Computed values

* ordered In0.5Al0.5As0.5Sb0.5 (R3m, No. 160), on the lattice of GaAlAsSb: PET-OMAD-S (machine-learned potential) lowest optical phonon at the zone centre (negative if imaginary) 28.27 cm⁻¹
* cuprite (Cu2O), +2.4% biaxial strain in the (001) plane, other dimensions held: PBEsol lowest optical phonon at the zone centre (negative if imaginary) 69.65 cm⁻¹
* intermetallic CoAuZn3 (P3m1, No. 156): MACE-MPA-0 (machine-learned potential) lowest optical phonon at the zone centre (negative if imaginary) 68.73 cm⁻¹
* ordered Mg0.5Cd0.5S0.5Se0.5 (P3m1, No. 156), on the lattice of MgZnSSe: MACE-MPA-0 (machine-learned potential) lowest optical phonon at the zone centre (negative if imaginary) 36.86 cm⁻¹
* Al2BN3, sheet, -2% biaxial strain in its plane: PBE+D3 lowest optical phonon at the zone centre (negative if imaginary) 110.2 cm⁻¹
* Cu3Au-type TiPt3, -1.2% biaxial strain in the (001) plane: MEAM (force field) lowest optical phonon at the zone centre (negative if imaginary) 124.5 cm⁻¹
* Hg3S2Se (P-3m1, No. 164): PBEsol lowest optical phonon at the zone centre (negative if imaginary) -101.1 cm⁻¹
* Ta2AlGe (Immm): PET-OMAD-S (machine-learned potential) lowest optical phonon at the zone centre (negative if imaginary) -74.62 cm⁻¹
* B2 NiAl (Pm-3m), +1.6% biaxial strain in the (110) plane, other dimensions held: PET-MAD-S 1.6 (machine-learned potential) lowest optical phonon at the zone centre (negative if imaginary) 274.6 cm⁻¹
* Ga4PN3 (P-43m, No. 215): PET-MAD-S 1.6 (machine-learned potential) lowest optical phonon at the zone centre (negative if imaginary) 157.1 cm⁻¹
* scandium indium nitride (Sc2InN3) (Immm, No. 71), +4.5% shear strain between [100] and [010]: PBEsol lowest optical phonon at the zone centre (negative if imaginary) 132.8 cm⁻¹
* TiVO4 (I-4m2): PBE lowest optical phonon at the zone centre (negative if imaginary) 52.69 cm⁻¹
* Ru3Pt2 (P-3m1): MACE-MPA-0 (machine-learned potential) lowest optical phonon at the zone centre (negative if imaginary) -54.71 cm⁻¹
* alpha-CsCl (Pm-3m, No. 221), +0.75% biaxial strain in the (111) plane: PBEsol lowest optical phonon at the zone centre (negative if imaginary) 87.95 cm⁻¹, mean electronic relative permittivity 2.956; vs measured: unstrained CsCl (Pm-3m): electronic permittivity = 2.69
* indium gallium aluminum antimonide (In2GaAl3Sb6) (P3m1, No. 156): PBE lowest optical phonon at the zone centre (negative if imaginary) 24.75 cm⁻¹
* hafnium niobium nitride (Hf3Nb2N5) (R-3m, No. 166): PET-OMat-S (machine-learned potential) lowest optical phonon at the zone centre (negative if imaginary) 79.01 cm⁻¹